Calculated properties

Crystal, Symmetry, System, Theory, Remark, "Change in the relaxed work of separation per Ti atom (its segregation energy from the crystal to the new surface, negative if it embrittles) [eV]", Relative change in the relaxed work of separation (from the pure crystal's) [%], Relaxed work of separation (both faces together) [J/m²]
CoSi2, Fm-3m, "cleavage through a sheet of Ti on Co sites in the (111) plane, fluorite-type structure, 2.05 Ti per nm² or 1 per 4 primitive cells of the plane, neutral cell, cut between atomic planes 1.53 Å apart, with Si outermost on both sides", r²SCAN, not checked against measurements, -1.21, -11.8, 2.96